{"formula": "CaPd4In2", "case": "(100) film, about 12 Å thick (on the ordered crystal's own axes), with Ba for the outermost Ca", "xc": "DFT-PBEsol", "near-Fermi-level density of states (DOS, window half-width ≈ 0.2 eV) [states/eV per atom]": 0.399}
{"formula": "tetragonal Ir₄CuAl₅", "sg": "#123", "xc": "OFR2", "near-Fermi-level density of states (DOS, window half-width ≈ 0.2 eV) [states/eV per atom]": 0.199}
{"formula": "trigonal NbTi₅C₆", "sg": "#164", "case": "titanium-site tungsten (site 1 of 3), substitution level 1/20", "xc": "DFT-PBEsol", "near-Fermi-level density of states (DOS, window half-width ≈ 0.4 eV) [states/eV per atom]": 0.257}
{"formula": "rhombohedral RuNi₂Cu", "sg": "#160", "xc": "PET-OMat-S (machine-learned potential)", "incompressibility [GPa]": 202}
{"formula": "rhombohedral Ba₂BiI", "sg": "#166", "case": "barium-site calcium, substitution level 1/14", "xc": "DFT-HSE06", "remark": "doubtful: it includes the strain energy of another functional's geometry", "substitution energy E_sub [eV]": 0.6}
{"formula": "orthorhombic AuAg₅Zn₆(010) surface", "sg": "#65", "case": "film thickness 13.1 Å", "xc": "DFT-PBEsol", "near-Fermi-level density of states (DOS, window half-width ≈ 0.2 eV) [states/eV per atom]": 0.306}
{"formula": "epsilon-Au₃In(001) surface", "case": "film thickness 20.5 Å", "xc": "r²SCAN+SOC", "remark": "doubtful: it includes the strain energy of another functional's geometry", "surface energy [J m-2]": 0.7}
{"formula": "tetragonal SrPdP(100) surface", "sg": "#109", "case": "film thickness 8.4 Å", "xc": "MS1", "remark": "doubtful: it includes the strain energy of another functional's geometry", "surface energy [J m-2]": 1.0}
{"formula": "trigonal Pd₂Cu₇(112̄0) surface", "sg": "#162", "case": "film thickness 9.0 Å", "xc": "BEEF-vdW", "near-Fermi-level density of states (DOS, window half-width ≈ 0.2 eV) [states/eV per atom]": 0.336}
{"formula": "Rb5AgSb2", "sg": "R-3m", "case": "neutral Ag vacancy, 32-atom cell", "xc": "r²SCANh", "remark": "doubtful", "calculated widest gap in the density of states around EF [eV]": 0.731, "calculated ε(lowest unoccupied) − ε(highest occupied) [eV]": 0.731}
{"formula": "trigonal GaBNP(112̄0) surface", "sg": "#156", "case": "film thickness 7.9 Å", "xc": "r²SCAN+D4", "remark": "doubtful: it includes the strain energy of another functional's geometry", "surface energy [J m-2]": 1.3}
{"formula": "tetragonal CaZn₄Si₃", "sg": "#123", "case": "neutral vacant calcium site, supercell of 32 atoms", "xc": "DFT-PBEsol", "near-Fermi-level density of states (DOS, window half-width ≈ 0.4 eV) [states/eV per atom]": 0.233}
{"formula": "tetragonal Sc₅SnBi₄", "sg": "#87", "case": "bismuth-site lead, substitution level 1/12", "xc": "PET-OMAD-S (machine-learned potential)", "substitution energy E_sub [eV]": 0.9}
{"formula": "tetragonal ordered ScRh₂In₀.₅Al₀.₅", "sg": "#123", "xc": "HISS", "calculated energy gap [eV]": 0.0}
{"formula": "trigonal Zr₃Ti₃NiSb₂", "sg": "#157", "xc": "DFT-PBEsol", "near-Fermi-level density of states (DOS, window half-width ≈ 0.4 eV) [states/eV per atom]": 0.992}
{"formula": "orthorhombic K₇TaAs₄", "sg": "#31", "case": "neutral vacant arsenic site (6-fold site), supercell of 24 atoms", "xc": "DFT (LDA)", "M_tot per cell [μB]": 0.988, "highest spin magnetic moment among all atomic sites [μB]": 0.268}